Computed values

When iron at the coincidence-lattice interface of copper (111) with the tantalum-terminated (0001) face of WC-type TaN (one solute atom per 0.66 nm², with TaN strained -0.6% and -0.6% to fit a 4:3 surface-cell match at 30° rotation) is calculated with RPBE (remark: not checked against measurements; an idealized interface, with no sites tried inside the TaN), the minimum segregation energy over all sites, relative to a substitutional site in bulk Cu (negative if bound) is -0.45 eV. When Au at the Σ3 (112)[1-10] symmetric tilt grain boundary in fcc Cu (substituting for Cu on the boundary plane, one solute atom per 0.63 nm²) is calculated with r2SCAN (remark: this method missed its lab check), the solute segregation energy, referenced to a substitutional site in bulk Cu (negative values favour segregation) is -0.11 eV. We ran r2SCAN on La at the coincidence interface of Cu(111) with Ru(0001) (substituting on the most open Cu site, one solute atom per 0.72 nm², matched at 13:12 surface cells, rotated by 16.1°, Ru strained by -2.7% and -2.7%) (remark: not checked against measurements; an idealized interface, with no sites tried inside the Ru) and found that its solute segregation energy, referenced to a substitutional site in bulk Cu (negative values favour segregation) is -1.19 eV. When Sb at the coincidence interface of Cu(111) with bcc Ta(110) (one solute atom per 0.78 nm², matched at 14:10 surface cells, rotated by 10.2°, Ta strained by 3.1% and -2.7%) is calculated with PBEsol (remark: not checked against measurements; an idealized interface, with no sites tried inside the Ta), the minimum segregation energy over all sites, relative to a substitutional site in bulk Cu (negative if bound) is -0.57 eV.